Calculated properties

The band of the rock of CH3 bonded to C (mixed with the C-C stretch of CH3 bonded to C; the highest in wavenumber of 3 such; one mode per cell) at the reacting site before the step O-H* + O-SiH2(NHtBu)* → (O)2SiH2* + tBuNH2 (earlier: SiH2(NHtBu)2 binds at O-H and loses NHtBu as tBuNH2) on amorphous InGaZnO4 with a surface OH density of 6.9 nm⁻² (cell area 1.2 nm²) was studied in rev-vdW-DF2 (remark: such values missed their lab check in r2SCAN+rVV10; one small patch, and a learned potential made the glass), where its harmonic vibrational frequency equals 1187 cm⁻¹. the surface reaction CCHCHCHC_ads → CHCHC_ads + CHC_ads on Rh(211) with an O precoverage of 5.6 × 10¹⁴ atoms/cm² (surface cell area 1.07 nm²) was studied in harmonic transition-state theory on rev-vdW-DF2 (remark: this method missed its lab check on clean surfaces' barriers; the layer rearranges into a higher form than its reference, and a lower one may exist; the search may have missed a lower arrangement of the layer), where its 200 °C forward rate constant, log10(k/s⁻¹) equals -3.5, its 300 °C forward rate constant, log10(k/s⁻¹) equals -0.5, its 400 °C forward rate constant, log10(k/s⁻¹) equals 1.6 and its log10 of the reverse rate constant in s⁻¹ at 300 °C, per site at unit coverages equals 4.9. Within DFT (r2SCAN), an O atom (bonded to 1 In and 2 Ga; 2.95 Å from the defect) at an O vacancy with one H 3.2 Å away (charge -1; as H on metal; the missing O was bonded to 2 In, 1 Ga and 1 Zn; the metals nearest to the vacant site are Ga at 1.5 Å, In at 1.9 Å, In at 2.1 Å, Ga at 3.7 Å and In at 3.8 Å) in a-InGaZnO (In:Ga:Zn = 4:1:1) (remark: such values missed their lab check; a learned potential made the glass; it may ionize in a larger cell; metals trap two of the electrons, and in HSE06 such forms are almost never as stable as charge +1; includes a lasting rearrangement of the glass) is found to have a ¹⁷O quadrupole coupling constant (C_Q) of 5.17 MHz and an electric-field-gradient (EFG) asymmetry η of 0.79. trinickel silicide (Ni3Si) (space group Pm-3m) (Cu3Au-type (L1_2), tensile loading in the [110] direction, zero transverse and shear stresses) was studied in DFT (r2SCAN) (remark: past the first instability in r2SCAN), where its volume change at 12.5% tensile strain equals 3.6 %. rutile GeO2 (P42/mnm) with F at 1.04% of the O positions and a dopant density of 7.5 × 10²⁰ /cm³ (neutral dopants arranged periodically, fixed undoped r2SCAN cell, without spin-orbit interaction) was studied in TASK on r2SCAN geometries (remark: the same calculation in HSE06 missed its lab check), where its calculated band gap change of the undoped host at the same electron concentration in a jellium background equals -0.006 eV, its blue shift of the absorption edge of the undoped host at the same electron concentration in jellium equals 0.987 eV, its optical effective mass m*_opt of the dopant-free host with as many extra electrons and a uniform neutralizing background equals 0.427 mₑ and its unscreened plasma frequency of the undoped host with the same number of electrons in a jellium background equals 1.55 eV. Hf segregant at the Ti-terminated Ru(0001)/TiN(111) coincidence interface (area per solute 1.01 nm², supercell with 16:13 surface cells, rotation angle 13.9°, in-plane strains in TiN of 0.3% and 0.3%) was studied in DFT (r2SCAN) (remark: this method missed its lab check; an idealized interface, with no sites tried inside the TiN; the conductor would break within itself first), where its Rice-Wang change in cleavage work per impurity atom (negative when embrittling), impurity left on the Ru side of the cleaved interface equals -0.99 eV and its W_sep(segregated) − W_sep(clean), solute on the Ru free surface equals -0.16 J/m². Within DFT (r2SCAN), bromine trapped by the silicon vacancy in dinickel silicide (Ni2Si) (space group Pnma) (Br coordinated by 10 Ni, vacancy formation energy included, Br from HBr releasing H2, removed Si referenced to elemental Si) (remark: not checked against measurements) is found to have a solution energy E_sol excluding zero-point energy of 5.04 eV and a zero-point-corrected energy of solution ΔE_sol of 5.04 eV. An O atom (neighbours Ga at 1.90 Å (which has 4 O), In at 2.15 Å (5 O), In at 2.17 Å (5 O)) in a-InGaZnO (In:Ga:Zn = 10:1:1) (defect-free, melt-quenched sample 7, broadened by 1 eV, energy scale aligned to the experimental peak of ZnO) was studied in r2SCAN with half a core hole (remark: such values missed their lab check; a learned potential made the glass), where its leading-edge position of the O K-edge XAS at σ_abs = 0.25 Mb equals 531.42 eV, its spectral centroid E_c of the oxygen K-edge absorption in the range 528 to 548 eV equals 538.45 eV, its O K-edge XAS peak position (1st of 3 peaks) equals 533.2 eV, its energy position of oxygen K-edge XANES peak 2 of 3 equals 537.3 eV and its O K-edge XAS peak energy E_peak (3rd of 3) equals 545.9 eV. Within r2SCAN with semicore states, an O atom (bonded to 3 Ga at 1.90 to 1.98 Å) in Ga2O3 in the amorphous state (no defects, quench #8) (remark: such values missed their lab check; a learned potential made the glass) is found to have a ¹⁷O quadrupole coupling constant (C_Q) of 5.53 MHz. Within hybrid DFT (HSE06), an As vacancy near the interface of Al2O3 on an As-terminated In0.5Ga0.5As(001) surface (1.1 Å into the In0.5Ga0.5As from interface 1, the upper As-terminated (001) face of In0.5Ga0.5As against Al2O3, at a site bonded to 1 Al + 1 Ga + 1 In) (remark: one site in one model; not converged with the cell's size; a charge may be bound only by the small cell; this method missed its lab check) is found to have an effective correlation energy U (negative for negative-U behavior), charge state +1 of 1.15 eV and an effective correlation energy U (negative for negative-U behavior), charge state 0 of 0.12 eV. Be migration by the vacancy mechanism in Os (space group P63/mmc) (on Os's site, paired with a vacancy of Os) was studied in DFT (r2SCAN) (remark: this method missed its lab check on differences between solutes), where its intrinsic diffusion activation energy (equilibrium vacancies) equals 5.43 eV and its extrinsic diffusion activation energy (fixed vacancy concentration) equals 2.16 eV. Within ωB97X-D3(BJ), the transition state of the gas-phase ligand exchange SiH2I2 + Si(CH3)3(N(CH3)2) → SiH2IN(CH3)2 + SiI(CH3)3 (S = 0 pathway) is found to have a length of the Si-I bond being cleaved of 2.80 Å, a MBO of the breaking Si–I bond of 0.52, a length of the Si-N bond being cleaved of 2.07 Å, a MBO of the breaking Si–N bond of 0.60, a forming Si–N bond length of 1.84 Å and a Mayer bond order of the developing silicon–nitrogen bond of 0.81.